CaRuC (space group P4/nmm, tetragonal)
functional: GGA-PBEsol
bulk modulus: 57 GPa